MoOBr3* dissociation to MoOBr2* + Br* at the (110) surface of molybdenum by harmonic transition-state theory on rev-vdW-DF2 (remark: this method missed its lab check on barriers; further bonds break past the saddle) -> log10(k1/s⁻¹), forward step, T = 200 °C 11.3, log10(k1/s⁻¹), forward step, T = 300 °C 11.5, log10(k1/s⁻¹), forward step, T = 400 °C 11.6, log10 of the reverse rate constant in s⁻¹ at 300 °C, per site at unit coverages 10.4
reaction N2H4* + O* → NH2NH* + OH* on the Ru(0001) surface by harmonic transition-state theory on r2SCAN+rVV10//rev-vdW-DF2 (remark: the same calculation in rev-vdW-DF2 missed its lab check on barriers) -> log10 k_fwd (s⁻¹ per site, unit coverages) at 200 °C 7.0, log10 k_fwd (s⁻¹ per site, unit coverages) at 300 °C 8.0, log10 k_fwd (s⁻¹ per site, unit coverages) at 400 °C 8.7, log10 of the reverse rate constant in s⁻¹ at 300 °C, per site at unit coverages 7.7